Relaxed structures from a DFT study of these cases:
- an O vacancy with added 2 H near the interface of orthorhombic Hf0.5Zr0.5O2(100) on amorphous SiO2
- an O vacancy near the interface of orthorhombic Hf0.5Zr0.5O2(100) on amorphous SiO2

They can include metastable forms and reference structures, such as a clean host or a free molecule. Learned potentials proposed many of the starting structures, and made any amorphous part.

A periodic cell (H2Hf25O173Si37Zr25, charge -1, net moment 1 μB), relaxed in r2SCAN:
262
Lattice="11.3069 0 0 0.0483 11.343 0 0 0 25.8547" pbc="T T T"
O 9.675 7.981 0.003
O 11.183 10.256 0.025
O 6.729 1.044 0.134
O 2.871 6 0.148
O 9.302 1.85 0.244
O 4.933 7.638 0.22
O 7.253 8.831 0.244
O 0.337 6.773 0.309
O 4.88 4.108 0.371
O 2.439 10.914 0.374
Zr 9.104 4.103 0.925
Zr 2.409 1.829 0.957
Hf 1.088 4.967 0.953
Hf 3.546 9.297 1.08
Zr 11.284 8.595 1.193
Hf 5.9 2.761 1.334
Zr 4.635 5.821 1.291
Zr 6.827 10.682 1.277
Hf 10.453 0.596 1.43
Hf 8.219 7.384 1.392
O 8.791 10.725 1.727
O 4.243 1.58 1.77
O 10.909 3.661 1.802
O 6.587 6.182 1.834
O 1.851 8.431 1.873
O 7.675 3.3 2.393
O 2.014 3.391 2.428
O 5.307 10.067 2.403
O 0.927 1.069 2.457
O 3.176 5.567 2.638
O 8.887 5.59 2.559
O 9.9 7.909 2.554
O 6.472 1.004 2.729
O 4.147 7.896 2.651
O 11.023 10.222 2.685
O 0.684 6.102 2.914
O 7.473 8.663 2.948
O 5.27 4.025 2.968
O 2.999 10.704 3.022
O 9.771 1.605 3.089
Zr 4.59 0.494 3.627
Zr 0.247 2.834 3.615
Zr 7.051 5.097 3.635
Zr 2.41 7.316 3.625
Zr 9.262 9.674 3.731
Hf 7.938 1.791 4.012
Hf 3.411 4.066 4.006
Hf 10.294 6.281 4.01
Hf 5.639 8.572 3.96
Hf 1.245 10.864 3.992
O 3.487 1.974 4.448
O 5.808 6.512 4.439
O 10.31 4.216 4.486
O 1.224 8.778 4.485
O 8.076 11.077 4.515
O 0.49 1.267 5.035
O 7.275 3.53 5.02
O 9.556 8.069 5.05
O 5.048 10.318 5.032
O 2.744 5.798 5.106
O 1.661 3.543 5.204
O 8.458 5.802 5.2
O 3.927 8.07 5.249
O 6.166 1.265 5.323
O 10.7 10.362 5.282
O 9.155 1.984 5.738
O 4.667 4.236 5.689
O 0.18 6.504 5.694
O 6.953 8.788 5.653
O 2.458 11.064 5.715
Zr 2.283 1.796 6.297
Zr 9.091 4.056 6.292
Zr 4.563 6.338 6.283
Zr 0.061 8.607 6.296
Zr 6.837 10.855 6.293
Hf 10.351 0.609 6.637
Hf 5.814 2.858 6.641
Hf 8.117 7.395 6.593
Hf 3.63 9.664 6.626
Hf 1.361 5.121 6.654
O 10.94 3.971 7.134
O 6.417 6.201 7.08
O 1.919 8.524 7.113
O 4.117 1.698 7.18
O 8.659 10.815 7.189
O 0.815 1.111 7.622
O 9.882 7.92 7.637
O 7.584 3.407 7.654
O 3.142 5.644 7.68
O 5.388 10.216 7.674
O 8.763 5.658 7.834
O 4.272 7.962 7.846
O 1.995 3.381 7.895
O 11.02 10.201 7.853
O 6.494 1.129 7.97
O 0.739 6.238 8.33
O 7.494 8.538 8.282
O 9.729 1.775 8.389
O 5.211 3.918 8.397
O 3.042 10.794 8.385
Zr 0.154 2.899 8.95
Zr 6.925 5.201 8.916
Zr 2.507 7.401 8.897
Zr 9.199 9.672 8.902
Zr 4.698 0.631 9.013
Hf 10.211 6.312 9.229
Hf 1.209 10.834 9.204
Hf 7.875 1.907 9.262
Hf 5.681 8.699 9.29
Hf 3.416 4.02 9.363
O 1.241 8.761 9.646
O 5.684 6.612 9.667
O 10.245 4.3 9.809
O 3.483 1.966 10.008
O 8.405 11.342 9.984
O 0.5 1.209 10.158
O 9.621 8.072 10.216
O 7.31 3.633 10.314
O 2.74 5.794 10.26
O 5.115 10.443 10.297
O 8.315 5.963 10.411
O 10.712 10.274 10.376
O 1.537 3.538 10.526
O 3.879 8.206 10.523
O 6.194 1.409 10.614
O 7.12 9.021 10.824
H 9.223 2.184 11.024
O 4.694 4.312 11.043
O 0.089 6.504 11.009
O 2.209 10.89 11.136
Zr 0.18 8.58 11.446
Zr 4.435 6.425 11.462
Hf 10.023 0.358 11.601
Zr 2.084 1.671 11.612
Zr 8.902 4.277 11.623
Zr 6.752 10.965 11.705
Hf 8.251 7.579 11.804
Hf 1.243 5.141 11.942
Hf 5.952 3.071 12.138
O 6.369 6.494 12.172
O 1.864 8.312 12.333
Hf 3.353 9.618 12.332
O 10.816 4.021 12.504
O 0.162 1.506 12.614
O 8.478 11.224 12.586
O 2.993 5.899 12.843
O 3.483 0.958 12.947
O 9.898 8.221 12.868
O 10.973 10.37 12.937
O 2.111 3.337 13.009
O 6.123 1.295 13.143
O 8.754 5.945 13.065
O 5.205 10.427 13.126
O 4.588 7.866 13.162
O 7.343 4.014 13.325
O 7.266 8.497 13.403
H 9.349 2.374 13.542
Si 10.797 2.715 13.451
Si 6.096 7.434 13.54
O 4.643 3.441 13.629
Si 4.816 0.555 13.789
O 0.78 5.885 13.8
Si 10.343 9.316 14.003
Si 7.761 5.344 14.215
O 2.72 9.915 14.218
Si 3.166 3.526 14.261
Si 2.262 6.146 14.343
O 6.502 6.307 14.675
O 0.309 8.772 14.823
O 0.114 2.805 14.908
O 2.898 4.883 15.124
O 9.203 9.616 15.118
O 2.523 7.465 15.223
Si 1.882 8.959 15.196
O 4.799 0.722 15.417
O 2.892 2.386 15.408
O 8.644 5.082 15.548
O 0.446 0.347 15.999
Si 11.25 1.864 16.2
Si 4.115 1.905 16.331
O 9.651 1.751 16.504
O 9.572 7.399 16.503
O 5.098 3.198 16.551
Si 9.232 8.986 16.623
O 1.779 9.557 16.727
Si 9.439 5.811 16.766
O 10.827 5.017 17.046
Si 0.567 10.538 17.156
O 7.551 3.076 17.335
O 0.672 2.674 17.393
O 7.796 9.171 17.412
O 10.444 9.766 17.387
O 3.666 1.471 17.845
Si 8.802 2.198 17.801
Si 6.088 3.581 17.765
Si 11.143 3.842 18.136
O 6.156 5.155 18.181
O 8.701 5.604 18.177
O 0.797 0.026 18.524
O 8.25 0.893 18.566
O 9.8 3.106 18.714
Si 7.092 8.941 18.881
Si 7.379 5.834 19.038
O 5.604 2.728 19.056
O 5.476 9.075 19.168
Si 4.253 1.873 19.317
O 7.334 7.412 19.305
O 0.703 4.384 19.355
O 1.346 6.935 19.707
Si 8.482 0.091 19.944
O 7.795 10.001 19.883
Si 0.329 10.965 19.998
O 4.654 0.53 20.102
O 0.578 9.387 20.067
O 10.084 11.234 20.208
O 3.32 2.695 20.382
Si 1.202 5.475 20.393
O 3.111 8.789 20.447
O 7.508 5.107 20.469
Si 1.583 8.272 20.593
Si 4.723 8.824 20.605
O 2.656 5.122 20.97
O 1.037 0.452 21.138
O 7.941 0.991 21.151
O 5.111 4.381 21.209
O 5.209 7.463 21.344
Si 3.6 3.921 21.441
Si 4.696 0.183 21.688
Si 6.604 4.649 21.723
O 0.19 5.568 21.657
O 5.138 9.969 21.68
O 1.087 7.977 22.114
O 7.249 3.299 22.305
O 3.286 0.394 22.391
Si 7.242 1.697 22.392
O 5.74 1.117 22.491
Si 1.718 0.654 22.572
Si 0.458 6.653 22.836
O 6.501 5.798 22.861
Si 5.459 7.042 22.894
O 3.415 3.664 23.037
O 1.426 2.139 23.149
O 4.078 6.691 23.636
O 8.081 1.365 23.743
O 10.401 6.792 23.681
O 6.154 8.246 23.744
O 1.23 10.923 23.671
O 1.614 6.214 23.856
Si 2.535 2.851 24.14
Si 2.824 6.95 24.666
O 3.324 1.724 24.969
O 2.653 8.478 25.159
Si 7.923 1.876 25.251
Si 10.188 6.439 25.268
Si 5.864 8.677 25.258
Si 1.134 11.091 25.262
O 1.88 3.581 25.485
O 10.686 4.792 25.507
O 7.438 3.382 25.601
O 5.192 10.1 25.642
O 0.587 1.218 25.777
O 8.636 5.888 25.797

A periodic cell (H2Hf25O173Si37Zr25, charge -2), relaxed in r2SCAN:
262
Lattice="11.3069 0 0 0.0483 11.343 0 0 0 25.8547" pbc="T T T"
O 9.687 7.955 0.006
O 11.196 10.226 0.03
O 6.742 1.018 0.144
O 2.881 5.979 0.122
O 9.315 1.826 0.239
O 4.942 7.622 0.218
O 7.265 8.813 0.24
O 0.36 6.759 0.295
O 4.889 4.089 0.369
O 2.45 10.897 0.375
Zr 9.121 4.082 0.933
Zr 2.412 1.806 0.969
Hf 1.107 4.962 0.986
Hf 3.555 9.285 1.099
Zr 11.294 8.568 1.204
Hf 5.905 2.742 1.339
Zr 4.639 5.804 1.289
Zr 6.839 10.657 1.297
Hf 10.462 0.574 1.439
Hf 8.225 7.359 1.393
O 8.803 10.706 1.729
O 4.25 1.56 1.772
O 10.927 3.64 1.806
O 6.597 6.156 1.825
O 1.863 8.409 1.872
O 7.683 3.275 2.391
O 2.024 3.356 2.442
O 5.311 10.041 2.415
O 0.939 1.04 2.458
O 3.159 5.537 2.612
O 8.899 5.566 2.553
O 9.905 7.885 2.556
O 6.474 0.979 2.735
O 4.156 7.865 2.651
O 11.031 10.199 2.691
O 0.687 6.088 2.903
O 7.478 8.651 2.933
O 5.275 4.01 2.962
O 3.008 10.679 3.022
O 9.78 1.585 3.083
Zr 4.599 0.469 3.643
Zr 0.259 2.804 3.63
Zr 7.067 5.071 3.638
Zr 2.423 7.301 3.642
Zr 9.273 9.649 3.742
Hf 7.947 1.767 4.02
Hf 3.423 4.043 4.007
Hf 10.307 6.256 4.021
Hf 5.648 8.552 3.973
Hf 1.254 10.839 4.009
O 5.823 6.491 4.427
O 3.509 1.953 4.456
O 10.331 4.193 4.482
O 1.236 8.758 4.485
O 8.087 11.053 4.518
O 0.505 1.241 5.04
O 7.285 3.503 5.011
O 9.572 8.043 5.045
O 2.768 5.774 5.091
O 5.056 10.3 5.052
O 1.68 3.519 5.205
O 8.478 5.767 5.185
O 3.939 8.052 5.249
O 6.183 1.239 5.332
O 10.71 10.335 5.291
O 6.973 8.77 5.63
O 9.174 1.953 5.719
O 4.678 4.205 5.688
O 0.209 6.486 5.684
O 2.476 11.043 5.72
Zr 2.307 1.778 6.32
Zr 9.107 4.017 6.298
Zr 4.586 6.314 6.287
Zr 0.062 8.593 6.326
Zr 6.85 10.833 6.307
Hf 8.14 7.367 6.583
Hf 10.361 0.582 6.667
Hf 5.816 2.83 6.662
Hf 1.387 5.101 6.657
Hf 3.642 9.653 6.654
O 10.964 3.965 7.123
O 6.439 6.164 7.057
O 1.936 8.511 7.115
O 4.131 1.665 7.213
O 8.659 10.79 7.21
O 0.84 1.084 7.623
O 7.593 3.383 7.639
O 9.894 7.888 7.624
O 3.166 5.632 7.669
O 5.415 10.194 7.716
O 8.787 5.627 7.812
O 4.303 7.939 7.83
O 2.019 3.366 7.894
O 11.013 10.185 7.877
O 6.503 1.105 7.987
O 7.493 8.486 8.22
O 9.74 1.792 8.332
O 0.771 6.21 8.325
O 5.234 3.903 8.403
O 3.064 10.755 8.416
Zr 6.976 5.184 8.917
Zr 2.536 7.382 8.899
Zr 0.16 2.891 8.953
Zr 9.13 9.657 8.971
Zr 4.746 0.593 9.095
Hf 10.242 6.263 9.221
Hf 1.21 10.818 9.215
Hf 7.89 1.888 9.281
Hf 5.7 8.673 9.282
Hf 3.451 3.976 9.384
O 1.27 8.747 9.647
O 5.737 6.6 9.65
O 10.244 4.274 9.801
O 8.463 0.047 9.988
O 3.509 1.945 10.024
O 0.501 1.205 10.146
O 9.699 8.036 10.179
O 7.355 3.631 10.284
O 2.786 5.766 10.257
O 8.376 5.939 10.405
O 10.729 10.262 10.418
O 5.142 10.368 10.398
O 1.567 3.529 10.511
O 3.896 8.155 10.473
O 6.202 1.349 10.627
O 7.345 9.089 10.622
H 9.385 2.226 10.85
O 0.14 6.505 10.989
O 4.749 4.307 11.064
O 2.195 10.895 11.139
Zr 0.213 8.574 11.439
Zr 4.465 6.411 11.451
Hf 10.043 0.405 11.621
Zr 2.051 1.688 11.638
Zr 8.897 4.069 11.727
Hf 8.321 7.56 11.699
Hf 1.294 5.148 11.939
Zr 6.768 10.815 11.875
O 6.415 6.667 12.118
H 7.919 2.506 12.168
Hf 5.998 3.006 12.169
O 10.913 4.087 12.407
O 1.889 8.331 12.351
Hf 3.329 9.684 12.387
O 0.181 1.557 12.606
O 8.499 11.234 12.607
O 9.886 8.257 12.837
O 3.061 5.931 12.862
O 3.443 0.905 12.969
O 2.169 3.368 12.989
O 8.813 5.959 13.025
O 10.984 10.408 12.975
O 4.578 7.948 13.118
O 7.202 8.801 13.134
O 6.113 1.245 13.199
Si 10.575 2.757 13.334
O 7.176 4.231 13.333
O 5.162 10.425 13.262
Si 6.123 7.658 13.434
O 4.654 3.336 13.683
Si 4.775 0.583 13.846
O 0.826 5.918 13.791
Si 10.324 9.337 13.989
Si 7.759 5.5 14.177
Si 3.176 3.533 14.269
Si 2.3 6.175 14.345
O 2.656 9.947 14.26
O 6.638 6.642 14.619
O 11.267 2.833 14.804
O 0.261 8.755 14.837
O 2.943 4.91 15.123
O 9.15 9.595 15.091
O 2.516 7.493 15.25
Si 1.829 8.969 15.219
O 2.832 2.422 15.435
O 4.741 0.755 15.475
O 8.562 5.176 15.552
O 0.392 0.385 15.961
Si 11.17 1.907 16.099
Si 4.049 1.943 16.365
O 9.587 1.758 16.482
O 5.04 3.229 16.597
O 9.547 7.44 16.559
Si 9.185 9.021 16.616
O 1.702 9.588 16.745
Si 9.393 5.849 16.771
O 10.784 5.058 17.027
Si 0.502 10.602 17.137
O 0.619 2.714 17.288
O 7.51 3.085 17.365
O 7.742 9.202 17.398
O 10.371 9.841 17.373
Si 8.779 2.21 17.794
Si 6.052 3.594 17.793
O 3.607 1.505 17.883
Si 11.122 3.862 18.084
O 6.121 5.17 18.207
O 8.672 5.605 18.188
O 0.719 0.093 18.511
O 8.257 0.902 18.58
O 9.791 3.121 18.689
Si 7.06 8.956 18.872
Si 7.355 5.847 19.049
O 5.573 2.74 19.087
O 5.445 9.076 19.168
Si 4.224 1.883 19.344
O 0.703 4.386 19.305
O 7.318 7.429 19.297
O 1.331 6.933 19.686
O 7.761 10.012 19.878
Si 8.469 0.092 19.952
O 0.606 9.407 20.004
Si 0.308 10.978 19.988
O 4.635 0.53 20.108
O 10.061 11.197 20.251
O 3.3 2.69 20.426
Si 1.188 5.468 20.364
O 7.485 5.123 20.481
O 3.102 8.762 20.471
Si 1.562 8.271 20.572
Si 4.713 8.817 20.613
O 2.64 5.123 20.954
O 1.022 0.447 21.14
O 7.921 0.993 21.155
O 5.09 4.393 21.239
O 5.226 7.463 21.344
Si 3.578 3.931 21.465
O 0.178 5.559 21.631
Si 4.683 0.18 21.693
Si 6.59 4.653 21.737
O 5.127 9.967 21.682
O 1.017 7.989 22.078
O 7.235 3.298 22.307
O 3.272 0.384 22.392
Si 7.228 1.696 22.401
O 5.725 1.116 22.498
Si 1.704 0.646 22.577
Si 0.441 6.647 22.814
O 6.505 5.801 22.876
Si 5.465 7.047 22.898
O 3.382 3.682 23.058
O 1.415 2.13 23.156
O 4.079 6.694 23.623
O 8.073 1.358 23.744
O 10.393 6.759 23.676
O 6.155 8.254 23.744
O 1.224 10.909 23.673
O 1.62 6.234 23.816
Si 2.522 2.84 24.157
Si 2.824 6.947 24.657
O 3.321 1.709 24.966
O 2.663 8.472 25.157
Si 7.93 1.856 25.26
Si 10.2 6.414 25.271
Si 5.871 8.667 25.266
Si 1.142 11.067 25.268
O 1.878 3.561 25.507
O 10.702 4.776 25.519
O 7.446 3.362 25.606
O 5.2 10.088 25.657
O 0.592 1.193 25.779
O 8.646 5.863 25.794

A periodic cell (H2Hf25O173Si37Zr25, charge -2), relaxed in r2SCAN:
262
Lattice="11.3069 0 0 0.0483 11.343 0 0 0 25.8547" pbc="T T T"
O 9.68 7.997 0.009
O 11.188 10.265 0.022
O 6.728 1.061 0.135
O 9.305 1.868 0.241
O 2.875 6.011 0.168
O 4.937 7.647 0.23
O 7.257 8.845 0.245
O 0.342 6.79 0.313
O 4.886 4.13 0.373
O 2.443 10.928 0.371
Zr 9.102 4.125 0.937
Zr 2.408 1.849 0.962
Hf 1.088 4.983 0.965
Hf 3.552 9.323 1.102
Zr 11.291 8.612 1.203
Hf 5.899 2.783 1.342
Zr 4.642 5.835 1.313
Zr 6.832 10.7 1.283
Hf 10.456 0.617 1.433
Hf 8.224 7.405 1.406
O 8.795 10.743 1.722
O 4.245 1.601 1.761
O 10.907 3.679 1.8
O 6.595 6.202 1.841
O 1.858 8.444 1.873
O 0.935 1.091 2.444
O 7.677 3.322 2.399
O 2.014 3.418 2.42
O 5.313 10.083 2.405
O 8.891 5.613 2.565
O 9.906 7.93 2.563
O 6.471 1.025 2.724
O 3.185 5.586 2.659
O 4.151 7.917 2.663
O 11.029 10.244 2.679
O 0.685 6.119 2.916
O 5.274 4.048 2.967
O 7.477 8.685 2.95
O 3.007 10.719 3.002
O 9.771 1.626 3.08
Zr 4.596 0.515 3.636
Zr 0.247 2.861 3.622
Zr 2.419 7.331 3.642
Zr 7.056 5.125 3.656
Zr 9.269 9.7 3.743
Hf 7.937 1.819 4.017
Hf 3.42 4.086 4.029
Hf 10.298 6.301 4.027
Hf 5.648 8.595 3.979
Hf 1.255 10.888 3.989
O 3.482 1.996 4.429
O 5.813 6.534 4.445
O 10.315 4.243 4.488
O 1.236 8.8 4.481
O 8.081 11.107 4.508
O 0.495 1.289 5.007
O 7.276 3.561 5.035
O 5.053 10.343 5.032
O 2.742 5.819 5.121
O 9.559 8.097 5.06
O 1.662 3.566 5.208
O 8.463 5.833 5.213
O 6.165 1.3 5.31
O 3.936 8.085 5.26
O 10.715 10.382 5.264
O 9.156 2.022 5.719
O 4.677 4.259 5.693
O 0.184 6.53 5.699
O 6.955 8.815 5.66
O 2.473 11.085 5.696
Zr 2.284 1.818 6.304
Zr 9.083 4.088 6.322
Zr 4.556 6.356 6.309
Zr 0.074 8.638 6.295
Zr 6.839 10.903 6.313
Hf 10.341 0.641 6.621
Hf 8.119 7.44 6.617
Hf 3.636 9.685 6.641
Hf 5.844 2.883 6.673
Hf 1.353 5.136 6.678
O 10.926 3.996 7.143
O 6.421 6.245 7.088
O 1.921 8.547 7.12
O 4.125 1.739 7.166
O 8.677 10.812 7.156
O 0.805 1.136 7.569
O 7.597 3.46 7.698
O 3.132 5.667 7.687
O 9.896 7.966 7.652
O 5.397 10.239 7.669
O 8.771 5.716 7.85
O 11.041 10.226 7.833
O 6.531 1.161 7.949
O 1.973 3.4 7.9
O 4.263 7.984 7.869
O 9.718 1.754 8.346
O 0.739 6.274 8.335
O 7.506 8.568 8.313
O 5.215 3.968 8.396
O 3.039 10.81 8.361
Zr 6.932 5.241 8.915
Zr 2.5 7.422 8.922
Zr 9.247 9.724 8.899
Zr 4.718 0.662 8.994
Zr 0.118 2.881 8.966
Hf 10.222 6.422 9.241
Hf 1.22 10.841 9.196
Hf 5.694 8.717 9.327
Hf 7.89 1.904 9.406
Hf 3.405 4.024 9.371
O 5.673 6.615 9.678
O 1.192 8.763 9.657
O 10.262 4.404 9.809
O 3.444 1.991 9.96
O 8.301 11.301 9.976
O 0.672 1.242 10.064
O 2.729 5.808 10.259
O 9.61 8.165 10.258
O 5.115 10.467 10.285
O 7.312 3.703 10.379
O 8.363 6.013 10.426
O 10.688 10.409 10.382
O 5.996 1.505 10.508
O 1.503 3.576 10.534
O 3.871 8.209 10.566
H 9.512 2.264 10.755
O 7.006 8.946 10.909
O 4.679 4.297 11.046
O 0.044 6.537 11.048
O 2.224 10.851 11.132
Zr 8.963 4.309 11.514
Zr 4.439 6.399 11.475
Zr 0.156 8.69 11.483
Zr 2.106 1.66 11.579
Hf 9.804 0.392 11.68
Zr 6.764 11.07 11.666
Hf 1.2 5.148 11.934
Hf 8.228 7.632 11.871
Hf 5.974 3.015 12.101
O 6.38 6.403 12.178
Hf 3.364 9.598 12.32
O 1.833 8.326 12.354
O 0.204 1.454 12.52
O 10.754 3.955 12.532
O 8.474 10.697 12.58
O 2.936 5.901 12.817
O 3.49 0.927 12.939
O 9.925 8.186 12.922
O 2.107 3.321 12.998
O 8.781 5.866 13.006
O 10.967 10.386 12.954
O 6.119 1.249 13.139
O 5.208 10.378 13.122
O 4.603 7.75 13.223
O 7.467 3.874 13.263
H 9.399 2.078 13.446
Si 10.816 2.595 13.402
O 4.664 3.412 13.606
Si 6.094 7.262 13.593
O 7.29 8.298 13.574
Si 4.809 0.494 13.782
O 0.75 5.822 13.828
Si 10.32 9.338 14.014
Si 3.183 3.506 14.227
Si 7.818 5.215 14.162
O 2.744 9.886 14.234
Si 2.237 6.117 14.335
O 6.497 6.065 14.663
O 0.074 2.722 14.88
O 0.291 8.811 14.858
O 2.93 4.869 15.095
O 2.477 7.433 15.227
Si 1.876 8.943 15.193
O 9.198 9.638 15.153
O 4.799 0.698 15.412
O 2.892 2.375 15.389
O 8.723 5.014 15.497
O 0.43 0.305 16.015
Si 11.227 1.819 16.196
Si 4.111 1.887 16.308
O 9.63 1.708 16.517
O 5.093 3.182 16.537
O 9.559 7.375 16.478
Si 9.236 8.964 16.63
Si 9.449 5.784 16.729
O 1.797 9.528 16.741
O 10.841 5.015 17.063
Si 0.573 10.492 17.165
O 7.543 3.071 17.323
O 0.65 2.652 17.376
O 7.804 9.149 17.43
O 10.454 9.716 17.421
Si 6.077 3.573 17.746
O 3.662 1.464 17.832
Si 8.783 2.184 17.801
Si 11.137 3.823 18.133
O 8.676 5.584 18.128
O 6.138 5.147 18.171
O 0.859 11.335 18.529
O 8.212 0.893 18.581
O 9.787 3.094 18.707
Si 7.093 8.922 18.89
O 5.6 2.724 19.044
Si 7.374 5.816 19.015
O 5.476 9.055 19.173
Si 4.25 1.868 19.301
O 7.336 7.391 19.311
O 0.689 4.352 19.366
O 1.31 6.919 19.707
Si 8.469 0.081 19.947
O 7.785 9.987 19.897
Si 0.323 10.955 20
O 4.656 0.527 20.091
O 0.565 9.379 20.101
O 10.075 11.229 20.182
O 3.319 2.692 20.368
O 7.509 5.084 20.445
Si 1.188 5.457 20.395
O 3.103 8.758 20.424
Si 1.573 8.252 20.594
Si 4.712 8.81 20.604
O 2.654 5.119 20.949
O 1.01 0.46 21.142
O 7.947 0.972 21.169
O 5.106 4.385 21.196
Si 3.596 3.918 21.429
O 5.202 7.459 21.355
Si 4.684 0.183 21.678
Si 6.602 4.646 21.706
O 0.196 5.546 21.675
O 5.107 9.964 21.676
O 1.103 7.954 22.119
O 7.237 3.292 22.29
O 3.273 0.415 22.368
Si 7.236 1.691 22.397
O 5.736 1.104 22.487
Si 1.705 0.667 22.57
O 6.51 5.797 22.843
Si 0.47 6.638 22.851
Si 5.462 7.037 22.904
O 3.408 3.664 23.023
O 1.414 2.153 23.142
O 8.074 1.378 23.749
O 4.087 6.678 23.65
O 10.41 6.798 23.686
O 1.232 10.934 23.671
O 6.155 8.244 23.752
O 1.627 6.207 23.87
Si 2.526 2.862 24.137
Si 2.833 6.955 24.684
O 3.315 1.733 24.958
O 2.664 8.486 25.157
Si 7.922 1.895 25.258
Si 10.191 6.455 25.278
Si 5.865 8.684 25.267
Si 1.138 11.104 25.264
O 1.878 3.598 25.479
O 10.685 4.809 25.512
O 7.439 3.402 25.603
O 5.194 10.11 25.642
O 0.587 1.232 25.769
O 8.637 5.907 25.803
